Calculated properties

formula; case; functional; remark; result
pristine GaSb(110); etch step CH3Cl(g) → CH3 (on 1 Sb) + Cl (on 1 Ga) (CH3Cl breaking its C-Cl bond), simulation box with 1.58 nm² in-plane area; HSE06-D3(BJ)//r²SCAN+rVV10; not checked against measurements; "activation barrier (from the adsorbed state) 0.62 eV; transition-state energy (relative to the separated reactants) 0.07 eV; reverse barrier 1.57 eV; overall barrier (largest rise from any state to a later one) 0.62 eV"
rutile tin dioxide; (Zn(Sn) + F(O)) complex, charge-state-specific ground-state geometry; hybrid DFT (HSE06); "the supercell may bias an open shell's anisotropy; not checked against measurements"; "change in formation energy at a hydrostatic volume change of -1.5% (charge 0) 45 meV; change in formation energy at a hydrostatic volume change of +1.5% (charge 0) -55 meV; change in formation energy at -2% biaxial strain in the (001) plane (charge 0) 89 meV; change in formation energy at +2% biaxial strain in the (001) plane (charge 0) -137 meV; change in formation energy at -1% strain under uniaxial stress along [100] (charge 0) 9 meV; change in formation energy at +1% strain under uniaxial stress along [100] (charge 0) -13 meV"
indium gallium oxide (amorphous, 1 In per 5 Ga); "O atom (bonded to 1 In and 2 Ga; 3.52 Å from the defect) at interstitial H (charge +1; as a hydroxyl; nearest metals Ga at 2.3 Å, Ga at 2.5 Å, In at 2.8 Å, Ga at 2.8 Å and In at 3.3 Å)"; LAK on r²SCAN geometries; "such values missed their lab check; a learned potential made the glass; includes a lasting rearrangement of the glass"; quadrupole coupling C_Q of ¹⁷O 3.94 MHz
short-circuited TiN(111)/Pca2_1-Hf₀.₅Zr₀.₅O₂(001)/TiN(111) heterostructure with each electrode terminated by its Ti plane; 8 cation planes thick, ordered alloy, rock-salt TiN strained to fit the film, abrupt single-domain model, polarization counted from cubic fluorite, with V in place of all the outermost cations and 1/2 O added for each outermost cation at its top interface, polarized away from the top interface, at the interface that the polarization points toward; r²SCAN+rVV10; "not checked against measurements; some inner layers became distorted; the film reconstructed here"; "distance from the film's outermost cations to the electrode's first plane 2.66 Å; buckling of the electrode's first plane 0.14 Å; Bader charge of the nearer half of the electrode 5.88 e/nm²; mean Bader charge of the film's outermost O -1.41 e; greatest height of the film's O beyond its outermost cations 1.57 Å"
substitutional Re on the Ta site in amorphous Ta₅₀N₃₂O₁₈; site-averaged; RPBE on r²SCAN geometries; "not checked against measurements; a learned potential made the glass"; substitution energy (against bulk Re and bulk Ta) 1.24 eV
SiO2 on the polar faces of 4H-SiC; "C atom (bonded to 3 Si at 1.79 Å; 2.2 Å from the defect's centre; 3.9 Å into the 4H-SiC from the interface at the Si face (0001) of 4H-SiC) at a Si vacancy with added 2 H (charge -2; 3.4 Å into the 4H-SiC from the interface at the Si face (0001) of 4H-SiC) in a stack"; PBEsol ΔSCF on HSE06 geometries; "atoms' shifts narrowly missed their lab check; one small model of the interface"; "core-level C 1s binding-energy shift (relative to the mean line inside the 4H-SiC without the defect) -2.36 eV; initial-state part of the C 1s shift (relative to the mean line inside the 4H-SiC without the defect) -2.23 eV; final-state (screening) part of the C 1s shift (relative to the mean line inside the 4H-SiC without the defect) -0.13 eV"
gas-phase ion-pair formation e⁻ + GaMe2(tBu) → GaMe2⁻ + tBu⁺ + e⁻; -; CCSD(T)//ωB97X-D3(BJ); not checked against measurements; thermochemical threshold energy at 0 K 8.61 eV
Ti(CH₃)Cl₃ + N₂H₄ → Ti(NH₂NH)Cl₃ + CH₄ protolysis transition state in the gas phase; singlet-state reaction; ωB97X-D3(BJ); -; "Ti-C distance (breaking bond) 2.31 Å; Ti-C Mayer bond order (breaking bond) 0.70; H-N distance (breaking bond) 1.23 Å; H-N Mayer bond order (breaking bond) 0.43; Ti-N distance (forming bond) 2.08 Å; Ti-N Mayer bond order (forming bond) 1.05"